DFT results

compound & symmetry & case & functional & remark & substitutional energy [eV] \\
\hline
MgCd$_6$Se$_3$Te$_4$ & R3m & substitutional Bi on the Cd site (Bi$_\text{Cd}$) (site 5 of 6), 1 in every 18 substituted & r2SCAN+D4 & - & 1.95 \\
B1 lead telluride & - & substitutional Zn on the Pb site (Zn$_\text{Pb}$), 1 in every 16 substituted & PET-OMat-S (machine-learned potential) & - & 0.42 \\
Hf$_2$Si (dihafnium silicide) & I4/mcm & substitutional Na on the Si site (Na$_\text{Si}$), 1 in every 8 substituted & r2SCAN+SOC & doubtful: it includes the strain energy of another functional's geometry & 5.52 \\
Co$_2$WSi$_2$ & I4/mmm & substitutional Ti on the W site (Ti$_\text{W}$), 1 in every 5 substituted & r2SCAN+rVV10+SOC & doubtful: it includes the strain energy of another functional's geometry & -2.78 \\
Mg$_3$Se$_2$Te & Cc & substitutional Sb on the Te site (Sb$_\text{Te}$), 1 in every 8 substituted & r2SCAN+D3(BJ) & doubtful: it includes the strain energy of another functional's geometry & 2.57 \\
BaNi2P2O8 & R-3 & Sn substituting for P, 1 in 8 & hybrid DFT (HSE06) & not the ground state; doubtful: it includes the strain energy of another functional's geometry & 7.68 \\
Ba2LaRuO6 & P-1 & Rb substituting for Ba, 1 in 6 & DFT-PBEsol & not the ground state & 3.19 \\
CuInO$_3$ & R3m & substitutional Cl on the O site (Cl$_\text{O}$) (site 3 of 3), 1 in every 21 substituted & r2SCAN+D3(BJ) & doubtful: it includes the strain energy of another functional's geometry & 1.58 \\
Na$_3$InCl$_6$ & R3 & substitutional Mg on the Na site (Mg$_\text{Na}$) (site 3 of 3), 1 in every 9 substituted & DFT (r2SCAN) & - & 0.67 \\
Ti2Sn3SSe9 & P1 & P substituting for Se (site 6 of 9), 1 in 18 & rVV10 & - & 1.39 \\
Al (aluminum) & P4$_1$32 & Ge substitutional (Ge$_\text{Al}$) (site 1 of 2), 1 in every 40 substituted & r2SCAN+D3(BJ)-ATM & - & 0.47 \\
Fe5Ga & C2/m & Zn substituting for Ga, 1 in 4 & r2SCAN+rVV10 & doubtful: it includes the strain energy of another functional's geometry & 0.44 \\